Computed values

Task: estimate the harmonic transition-state theory on optB88-vdW//rev-vdW-DF2 result for OH(ads) → H(ads) + O(ads) on Ru(10-15) with 8.9 O atoms per nm² preadsorbed (surface cell area 1.35 nm²) (remark: the same calculation in rev-vdW-DF2 missed its lab check on clean surfaces' barriers; the layer rearranges into a higher form than its reference, and a lower one may exist; the barrier may be too high, as the path starts above the reactants' lowest state; the search may have missed a lower arrangement of the layer).
Answer: log10 of the forward rate constant in s⁻¹ (200 °C) 0.6, log10 of the forward rate constant in s⁻¹ (300 °C) 2.7, log10 of the forward rate constant in s⁻¹ (400 °C) 4.3 and log10 of the backward rate constant in s⁻¹ (300 °C, per site at unit coverages) 9.1

Task: estimate the harmonic transition-state theory on rev-vdW-DF2 result for MoF₂* → MoF* + F* on Mo(110) precovered with 8.0 N/nm² (surface cell area 1.12 nm²) (remark: this method missed its lab check on clean surfaces' barriers; the surface itself rearranges; only an estimate, as no saddle converged).
Answer: log10 of the forward rate constant in s⁻¹ (200 °C) 10.0, log10 of the forward rate constant in s⁻¹ (300 °C) 10.5, log10 of the forward rate constant in s⁻¹ (400 °C) 10.8 and log10 of the backward rate constant in s⁻¹ (300 °C, per site at unit coverages) 11.5